Ca2Ni3O8 in C2/m, temperature: 600, bands: hse06, carriers: holes, doping: 19 by AMSET without the carriers' screening of phonons (r2SCAN's bands fitted to HSE06's, with spin-orbit coupling) → hole mobility at 600 K (AMSET) 2 cm²/Vs, second-best-axis μ_p at 600 K computed with AMSET 3 cm²/Vs, relative contribution of polar optical phonons to hole scattering in the pure crystal at 600 K 97 %, 1/τ_POP (holes, pure crystal, 600 K) 221.1 per ps, hole mobility at p = 10¹⁹ cm⁻³ and 600 K (AMSET) 2 cm²/Vs, AMSET electrical conductivity at 600 K for a hole concentration of 10¹⁹ cm⁻³ 2 S/cm
PbSn2GeTe4 in Pm by AMSET without the carriers' screening of phonons (r2SCAN's bands fitted to HSE06's, with spin-orbit coupling) → hole mobility at 600 K (AMSET) 81 cm²/Vs, AMSET-predicted Seebeck coefficient α at n_h = 10¹⁹ cm⁻³ and T = 600 K 265 μV/K, second-best-axis μ_p at 600 K computed with AMSET 109 cm²/Vs, 1/τ_POP (holes, pure crystal, 600 K) 75.1 per ps, relative contribution of polar optical phonons to hole scattering in the pure crystal at 600 K 92 %, AMSET electrical conductivity at 600 K for a hole concentration of 10¹⁹ cm⁻³ 123 S/cm
Cu2AuVSe4 in P-42c by AMSET without the carriers' screening of phonons (r2SCAN's bands fitted to HSE06's, with spin-orbit coupling) → hole mobility at 600 K (AMSET) 67 cm²/Vs, AMSET-predicted Seebeck coefficient α at n_h = 10¹⁹ cm⁻³ and T = 600 K 415 μV/K, second-best-axis μ_p at 600 K computed with AMSET 96 cm²/Vs, 1/τ_POP (holes, pure crystal, 600 K) 33.2 per ps, relative contribution of polar optical phonons to hole scattering in the pure crystal at 600 K 89 %, AMSET electrical conductivity at 600 K for a hole concentration of 10¹⁹ cm⁻³ 65 S/cm
Ga2Te3 in Cc, temperature: 600, bands: hse06, carriers: holes, doping: 19 by AMSET without the carriers' screening of phonons (r2SCAN's bands fitted to HSE06's, with spin-orbit coupling) → hole mobility at 600 K (AMSET) 44 cm²/Vs, second-best-axis μ_p at 600 K computed with AMSET 30 cm²/Vs, relative contribution of polar optical phonons to hole scattering in the pure crystal at 600 K 91 %, 1/τ_POP (holes, pure crystal, 600 K) 82.7 per ps, hole mobility at p = 10¹⁹ cm⁻³ and 600 K (AMSET) 35 cm²/Vs, AMSET electrical conductivity at 600 K for a hole concentration of 10¹⁹ cm⁻³ 56 S/cm
CuAu-type CuInS2 by AMSET without the carriers' screening of phonons (r2SCAN's bands fitted to HSE06's, with spin-orbit coupling) → hole mobility at 600 K (AMSET) 16 cm²/Vs, maximum p-type power factor at 600 K from AMSET 30.8 μW/(cm K²), AMSET-predicted Seebeck coefficient α at n_h = 10¹⁹ cm⁻³ and T = 600 K 505 μV/K, figure of merit zT at 600 K and optimal hole doping, using an assumed value of κ_l 1.02, second-best-axis μ_p at 600 K computed with AMSET 17 cm²/Vs, 1/τ_POP (holes, pure crystal, 600 K) 107.5 per ps
HgZnSn2P4 in I-42m, temperature: 600, bands: hse06, carriers: holes, doping: 19 by AMSET without the carriers' screening of phonons (r2SCAN's bands fitted to HSE06's, with spin-orbit coupling) → hole mobility at 600 K (AMSET) 77 cm²/Vs, second-best-axis μ_p at 600 K computed with AMSET 78 cm²/Vs, relative contribution of polar optical phonons to hole scattering in the pure crystal at 600 K 90 %, 1/τ_POP (holes, pure crystal, 600 K) 42.5 per ps, hole mobility at p = 10¹⁹ cm⁻³ and 600 K (AMSET) 58 cm²/Vs, AMSET electrical conductivity at 600 K for a hole concentration of 10¹⁹ cm⁻³ 93 S/cm
Cd2SbAs in Pca21, temperature: 600, bands: hse06, carriers: holes, doping: 19 by AMSET without the carriers' screening of phonons (r2SCAN's bands fitted to HSE06's, with spin-orbit coupling) → hole mobility at 600 K (AMSET) 85 cm²/Vs, second-best-axis μ_p at 600 K computed with AMSET 81 cm²/Vs, relative contribution of polar optical phonons to hole scattering in the pure crystal at 600 K 97 %, 1/τ_POP (holes, pure crystal, 600 K) 57.4 per ps, hole mobility at p = 10¹⁹ cm⁻³ and 600 K (AMSET) 77 cm²/Vs, AMSET electrical conductivity at 600 K for a hole concentration of 10¹⁹ cm⁻³ 124 S/cm
KBiTe2 in R-3m, temperature: 600, bands: hse06, carriers: holes, doping: 19 by AMSET without the carriers' screening of phonons (r2SCAN's bands fitted to HSE06's, with spin-orbit coupling) → hole mobility at 600 K (AMSET) 3 cm²/Vs, second-best-axis μ_p at 600 K computed with AMSET 4 cm²/Vs, relative contribution of polar optical phonons to hole scattering in the pure crystal at 600 K 95 %, 1/τ_POP (holes, pure crystal, 600 K) 446.5 per ps, hole mobility at p = 10¹⁹ cm⁻³ and 600 K (AMSET) 2 cm²/Vs, AMSET electrical conductivity at 600 K for a hole concentration of 10¹⁹ cm⁻³ 4 S/cm
Na2MgSi in F-43m by AMSET without the carriers' screening of phonons (r2SCAN's bands fitted to HSE06's, with spin-orbit coupling) → hole mobility at 600 K (AMSET) 37 cm²/Vs, maximum p-type power factor at 600 K from AMSET 53.6 μW/(cm K²), AMSET-predicted Seebeck coefficient α at n_h = 10¹⁹ cm⁻³ and T = 600 K 456 μV/K, figure of merit zT at 600 K and optimal hole doping, using an assumed value of κ_l 1.43, second-best-axis μ_p at 600 K computed with AMSET 37 cm²/Vs, 1/τ_POP (holes, pure crystal, 600 K) 84.5 per ps
marcasite-type RuP2 in Pnnm by AMSET without the carriers' screening of phonons (r2SCAN's bands fitted to HSE06's, with spin-orbit coupling) → hole mobility at 600 K (AMSET) 163 cm²/Vs, maximum p-type power factor at 600 K from AMSET 69.2 μW/(cm K²), AMSET-predicted Seebeck coefficient α at n_h = 10¹⁹ cm⁻³ and T = 600 K 375 μV/K, figure of merit zT at 600 K and optimal hole doping, using an assumed value of κ_l 1.85, second-best-axis μ_p at 600 K computed with AMSET 150 cm²/Vs, 1/τ_POP (holes, pure crystal, 600 K) 30.4 per ps
IrZnIn2 in P42/mnm, temperature: 600, bands: hse06, carriers: holes, doping: 19 by AMSET without the carriers' screening of phonons (r2SCAN's bands fitted to HSE06's, with spin-orbit coupling) → hole mobility at 600 K (AMSET) 67 cm²/Vs, second-best-axis μ_p at 600 K computed with AMSET 78 cm²/Vs, relative contribution of polar optical phonons to hole scattering in the pure crystal at 600 K 95 %, 1/τ_POP (holes, pure crystal, 600 K) 44.4 per ps, hole mobility at p = 10¹⁹ cm⁻³ and 600 K (AMSET) 60 cm²/Vs, AMSET electrical conductivity at 600 K for a hole concentration of 10¹⁹ cm⁻³ 103 S/cm
CaSnN2 in Fd-3m, temperature: 600, bands: hse06, carriers: holes, doping: 19 by AMSET without the carriers' screening of phonons (r2SCAN's bands fitted to HSE06's, with spin-orbit coupling) → hole mobility at 600 K (AMSET) 7 cm²/Vs, second-best-axis μ_p at 600 K computed with AMSET 7 cm²/Vs, relative contribution of polar optical phonons to hole scattering in the pure crystal at 600 K 88 %, 1/τ_POP (holes, pure crystal, 600 K) 156.8 per ps, hole mobility at p = 10¹⁹ cm⁻³ and 600 K (AMSET) 6 cm²/Vs, AMSET electrical conductivity at 600 K for a hole concentration of 10¹⁹ cm⁻³ 10 S/cm
Mg4HgCd2ZnSb16 in I222, temperature: 600, bands: hse06, carriers: holes, doping: 19 by AMSET without the carriers' screening of phonons (r2SCAN's bands fitted to HSE06's, with spin-orbit coupling) → hole mobility at 600 K (AMSET) 37 cm²/Vs, second-best-axis μ_p at 600 K computed with AMSET 33 cm²/Vs, relative contribution of polar optical phonons to hole scattering in the pure crystal at 600 K 89 %, 1/τ_POP (holes, pure crystal, 600 K) 79.2 per ps, hole mobility at p = 10¹⁹ cm⁻³ and 600 K (AMSET) 32 cm²/Vs, AMSET electrical conductivity at 600 K for a hole concentration of 10¹⁹ cm⁻³ 52 S/cm
Tl3AsSe3 in P213, temperature: 600, bands: hse06, carriers: holes, doping: 19 by AMSET without the carriers' screening of phonons (r2SCAN's bands fitted to HSE06's, with spin-orbit coupling) → hole mobility at 600 K (AMSET) 3 cm²/Vs, second-best-axis μ_p at 600 K computed with AMSET 3 cm²/Vs, relative contribution of polar optical phonons to hole scattering in the pure crystal at 600 K 97 %, 1/τ_POP (holes, pure crystal, 600 K) 311.0 per ps, hole mobility at p = 10¹⁹ cm⁻³ and 600 K (AMSET) 3 cm²/Vs, AMSET electrical conductivity at 600 K for a hole concentration of 10¹⁹ cm⁻³ 5 S/cm
Lu3Au3Bi2Sb2 in I213, temperature: 600, bands: hse06, carriers: holes, doping: 19 by AMSET without the carriers' screening of phonons (r2SCAN's bands fitted to HSE06's, with spin-orbit coupling) → hole mobility at 600 K (AMSET) 51 cm²/Vs, second-best-axis μ_p at 600 K computed with AMSET 51 cm²/Vs, relative contribution of polar optical phonons to hole scattering in the pure crystal at 600 K 91 %, 1/τ_POP (holes, pure crystal, 600 K) 36.2 per ps, hole mobility at p = 10¹⁹ cm⁻³ and 600 K (AMSET) 44 cm²/Vs, AMSET electrical conductivity at 600 K for a hole concentration of 10¹⁹ cm⁻³ 70 S/cm
Cu2CdSiTe2Se2 in Fmm2 by AMSET without the carriers' screening of phonons (r2SCAN's bands fitted to HSE06's, with spin-orbit coupling) → hole mobility at 600 K (AMSET) 41 cm²/Vs, maximum p-type power factor at 600 K from AMSET 24.3 μW/(cm K²), AMSET-predicted Seebeck coefficient α at n_h = 10¹⁹ cm⁻³ and T = 600 K 365 μV/K, figure of merit zT at 600 K and optimal hole doping, using an assumed value of κ_l 0.60, second-best-axis μ_p at 600 K computed with AMSET 31 cm²/Vs, 1/τ_POP (holes, pure crystal, 600 K) 70.4 per ps
AgAuGaAlTe4 in I-4, temperature: 600, bands: hse06, carriers: holes, doping: 19 by AMSET without the carriers' screening of phonons (r2SCAN's bands fitted to HSE06's, with spin-orbit coupling) → hole mobility at 600 K (AMSET) 46 cm²/Vs, second-best-axis μ_p at 600 K computed with AMSET 40 cm²/Vs, relative contribution of polar optical phonons to hole scattering in the pure crystal at 600 K 95 %, 1/τ_POP (holes, pure crystal, 600 K) 78.0 per ps, hole mobility at p = 10¹⁹ cm⁻³ and 600 K (AMSET) 37 cm²/Vs, AMSET electrical conductivity at 600 K for a hole concentration of 10¹⁹ cm⁻³ 59 S/cm
AgThNTe in P4/nmm, temperature: 600, bands: hse06, carriers: holes, doping: 19 by AMSET without the carriers' screening of phonons (r2SCAN's bands fitted to HSE06's, with spin-orbit coupling) → hole mobility at 600 K (AMSET) 37 cm²/Vs, second-best-axis μ_p at 600 K computed with AMSET 45 cm²/Vs, relative contribution of polar optical phonons to hole scattering in the pure crystal at 600 K 99 %, 1/τ_POP (holes, pure crystal, 600 K) 135.8 per ps, hole mobility at p = 10¹⁹ cm⁻³ and 600 K (AMSET) 31 cm²/Vs, AMSET electrical conductivity at 600 K for a hole concentration of 10¹⁹ cm⁻³ 50 S/cm
CaPb4Se5 in I4/mmm, temperature: 600, bands: hse06, carriers: holes, doping: 19 by AMSET without the carriers' screening of phonons (r2SCAN's bands fitted to HSE06's, with spin-orbit coupling) → hole mobility at 600 K (AMSET) 63 cm²/Vs, second-best-axis μ_p at 600 K computed with AMSET 89 cm²/Vs, relative contribution of polar optical phonons to hole scattering in the pure crystal at 600 K 97 %, 1/τ_POP (holes, pure crystal, 600 K) 129.3 per ps, hole mobility at p = 10¹⁹ cm⁻³ and 600 K (AMSET) 59 cm²/Vs, AMSET electrical conductivity at 600 K for a hole concentration of 10¹⁹ cm⁻³ 95 S/cm
CdZnSbAs in P212121, temperature: 600, bands: hse06, carriers: holes, doping: 19 by AMSET without the carriers' screening of phonons (r2SCAN's bands fitted to HSE06's, without spin-orbit coupling) → hole mobility at 600 K (AMSET) 136 cm²/Vs, second-best-axis μ_p at 600 K computed with AMSET 155 cm²/Vs, relative contribution of polar optical phonons to hole scattering in the pure crystal at 600 K 98 %, 1/τ_POP (holes, pure crystal, 600 K) 43.9 per ps, hole mobility at p = 10¹⁹ cm⁻³ and 600 K (AMSET) 117 cm²/Vs, AMSET electrical conductivity at 600 K for a hole concentration of 10¹⁹ cm⁻³ 188 S/cm
CuAu3Ga2Al2Te8 in P-4, temperature: 600, bands: hse06, carriers: holes, doping: 19 by AMSET without the carriers' screening of phonons (r2SCAN's bands fitted to HSE06's, with spin-orbit coupling) → hole mobility at 600 K (AMSET) 50 cm²/Vs, second-best-axis μ_p at 600 K computed with AMSET 48 cm²/Vs, relative contribution of polar optical phonons to hole scattering in the pure crystal at 600 K 96 %, 1/τ_POP (holes, pure crystal, 600 K) 65.2 per ps, hole mobility at p = 10¹⁹ cm⁻³ and 600 K (AMSET) 42 cm²/Vs, AMSET electrical conductivity at 600 K for a hole concentration of 10¹⁹ cm⁻³ 67 S/cm
La3CuO6 in P2/m by AMSET without the carriers' screening of phonons (r2SCAN's bands fitted to HSE06's, with spin-orbit coupling) → hole mobility at 600 K (AMSET) 1 cm²/Vs, maximum p-type power factor at 600 K from AMSET 2.3 μW/(cm K²), AMSET-predicted Seebeck coefficient α at n_h = 10¹⁹ cm⁻³ and T = 600 K 508 μV/K, figure of merit zT at 600 K and optimal hole doping, using an assumed value of κ_l 0.12, second-best-axis μ_p at 600 K computed with AMSET 1 cm²/Vs, 1/τ_POP (holes, pure crystal, 600 K) 569.4 per ps
MgHg3Te4 in P-43m, temperature: 600, bands: hse06, carriers: holes, doping: 19 by AMSET without the carriers' screening of phonons (r2SCAN's bands fitted to HSE06's, with spin-orbit coupling) → hole mobility at 600 K (AMSET) 20 cm²/Vs, second-best-axis μ_p at 600 K computed with AMSET 20 cm²/Vs, relative contribution of polar optical phonons to hole scattering in the pure crystal at 600 K 94 %, 1/τ_POP (holes, pure crystal, 600 K) 153.0 per ps, hole mobility at p = 10¹⁹ cm⁻³ and 600 K (AMSET) 19 cm²/Vs, AMSET electrical conductivity at 600 K for a hole concentration of 10¹⁹ cm⁻³ 31 S/cm
YInN2 in R-3m, temperature: 600, bands: hse06, carriers: holes, doping: 19 by AMSET without the carriers' screening of phonons (r2SCAN's bands fitted to HSE06's, with spin-orbit coupling) → hole mobility at 600 K (AMSET) 14 cm²/Vs, second-best-axis μ_p at 600 K computed with AMSET 13 cm²/Vs, relative contribution of polar optical phonons to hole scattering in the pure crystal at 600 K 92 %, 1/τ_POP (holes, pure crystal, 600 K) 160.7 per ps, hole mobility at p = 10¹⁹ cm⁻³ and 600 K (AMSET) 13 cm²/Vs, AMSET electrical conductivity at 600 K for a hole concentration of 10¹⁹ cm⁻³ 21 S/cm